Calculated properties

| formula | symmetry | case | method | remark | result |
|---|---|---|---|---|---|
| the aqueous cleavage of the Si-Si bond of Si(SiH3)2(OH)-SiH3 (a cluster model of silicon) by OH⁻ with N(CH3)4⁺ | - | 3 further explicit waters, etchant at 1 mol/L, its parts already together, associative path | PBE0-D3(BJ)/SMD//B3LYP-D4 | this method missed its lab check | Gibbs energy of the product complex relative to the separated reactants (25 °C) -77.9 kJ/mol |
| the gas-phase oxygen transfer WO2Cl2 + CO → WOCl2 + CO2 | - | - | transition-state theory with Eckart tunneling on PW6B95-D3(BJ)//ωB97X-D3(BJ) | the same calculation in ωB97M-V missed its lab check on rates; needs a change of spin, so may be far slower; strong spin-orbit coupling is left out | log10 of the rate constant in cm³ molecule⁻¹ s⁻¹ (100 °C, singlet path, high-pressure limit) -27.8; log10 of the rate constant in cm³ molecule⁻¹ s⁻¹ (200 °C, singlet path, high-pressure limit) -24.8; log10 of the rate constant in cm³ molecule⁻¹ s⁻¹ (300 °C, singlet path, high-pressure limit) -22.8; log10 of the rate constant in cm³ molecule⁻¹ s⁻¹ (400 °C, singlet path, high-pressure limit) -21.4 |
| rhenium | P6_3/mmc, no. 194 | substitutional Ag | r2SCAN | - | Bader charge of Ag -0.33 e; magnetic moment of Ag 0.0 μB; relaxation volume 1.0 Å³; shortest Ag-Re distance 2.76 Å |
| elementary step CH2CH* → C2H2* + H* on Si-terminated MoSi2(10-11) (hexagonal phase) | - | - | harmonic transition-state theory on r2SCAN+rVV10//rev-vdW-DF2 | the same calculation in rev-vdW-DF2 missed its lab check on barriers; the saddle has no imaginary mode on a rigid slab; the barrier may be too low, as DFT didn't follow the whole path | log10 of the forward rate constant in s⁻¹ (200 °C) 4.8; log10 of the forward rate constant in s⁻¹ (300 °C) 6.3; log10 of the forward rate constant in s⁻¹ (400 °C) 7.3; log10 of the backward rate constant in s⁻¹ (300 °C, per site at unit coverages) 3.4 |
| slab model of the monoclinic ZrO2 (-111) surface (P21/c, free-standing, 5 cation layers) | - | after adsorption of 1 NH3 per 44 Å² on each of the two surfaces | LDA on r2SCAN+rVV10 geometries | not checked against measurements; sensitive to the arrangement of H | magnitude of the difference between its faces' vacuum levels 0.00 eV |
| charge-compensated In-doped tetragonal HfO2 (P42/nmc) with In on 18.8% of cation sites and vacancies on 4.69% of O sites | - | fully relaxed, single Hf26In6O61 SQS | LDA | the same calculation in r2SCAN+rVV10 missed its lab check; the tetragonal cell is distorted, and is tetragonal only on average | energy relative to the polar Pca21 phase -28.2 meV per formula unit |
| layered hexagonal (held flat) Al0.75Sc0.25N with Y on 12.5% of the cation sites | - | stress-free, one quasi-random Al30Sc12Y6N48 cell | HSE06 on r2SCAN+rVV10 geometries | not checked against measurements | energy relative to the wurtzite phase 111.6 meV per formula unit |
| vapor-phase ligand metathesis of SnCl4 with AlH(CH3)2 giving SnHCl3 and Al(CH3)2Cl | - | - | ωB97X-D3(BJ) | - | reaction entropy at 298 K and 1 bar 12.3 J/(mol K); zero-point contribution to the reaction enthalpy 3.3 kJ/mol |
| pair of neutral Ir and Hg atoms in vacuum | - | lowest electronic state found, relative to the separated-atom limit | scalar-relativistic r2SCAN | not checked against measurements | interaction energy (1 Å apart) 349.4 eV; interaction energy (1.1 Å apart) 221.8 eV |
| W-terminated WC-type WC(0001) / bcc Mo(110) junction | - | bottom layer first, 14 lower to 15 upper surface cells, strain at most 1.1%, close-packed rows parallel | r2SCAN | an idealized interface | interlayer spacing (between the lower WC and the upper Mo) 2.33 Å; shortest C-Mo distance (between the lower WC and the upper Mo) 3.74 Å; shortest W-Mo distance (between the lower WC and the upper Mo) 2.67 Å |
| oxygen vacancy (V_O) in the vicinity of the SiO2/Si(111) interface | - | depth 5.6 Å from interface 2 into amorphous SiO2, site bonded to 2 Si, E_F at VBM(Si), relative to gas-phase O2 molecules | HISS | one site in one model; not checked against measurements | formation energy (charge +2) 7.76 eV; formation energy (charge +1) 7.80 eV; formation energy (charge 0) 5.73 eV |
| gaseous SnMe3Ph⁻ | - | doublet, anion of: trimethyl(phenyl)tin | ωB97X-D3(BJ) | the ion is at best metastable | Hirshfeld charge on the Sn atom 0.22 e; least positive Hirshfeld charge on one methyl ligand -0.30 e; most positive Hirshfeld charge on one methyl ligand -0.25 e; Hirshfeld charge on the phenyl ligand -0.37 e; Hirshfeld spin population on the Sn atom 0.49; lowest Hirshfeld spin population on one methyl ligand 0.00 |
| unsupported 12-cation-layer slab model of the (10-10) surface of α-Al2O3 (corundum, R-3c) | - | reference cell for hkl: 4.8 × 4.8 × 13.0 Å, adsorbate loading per face: 9 H2O per 62 Å² | r2SCAN+rVV10 | not checked against measurements | mean bond length of OH bound to 3 cations (at the surface) 1.96 Å; mean Bader charge of OH bound to 3 cations (at the surface) -0.86 e; mean Bader charge of H2O bound to no cations (at the surface) -0.01 e; mean bond length of H2O bound to 1 cation (at the surface) 1.90 Å; mean Bader charge of H2O bound to 1 cation (at the surface) -0.08 e |
| clean Si(001)-(2×1) | - | reaction SiH4(g) → SiH3* + H* (dissociative adsorption; SiH3 goes to the C atom and H to the Si atom) at the two atoms of one dimer (bare Si and bare C), slab model with a 2.36 nm² lateral cell | r2SCAN+rVV10 | - | length of the new Si-C bond in the product 1.90 Å; length of the new H-Si bond in the product 1.49 Å |
| reaction Al(CH3CH(CH2)CH3)3* + Ti(N(CH3)2)2Cl2* → Al(CH3CH(CH2)CH3)3Cl* + Ti(N(CH3)2)2Cl* on Al-terminated Al3Ti(110) | - | - | RPBE//rev-vdW-DF2 | - | activation barrier from the separately adsorbed reactants 0.14 eV |
| gas-phase reaction MgEt2 → MgEt + Et | - | - | PBE0-D3(BJ) | not checked against measurements | bond dissociation enthalpy at 298 K 211.8 kJ/mol; reaction entropy at 298 K and 1 bar 170 J/(mol K) |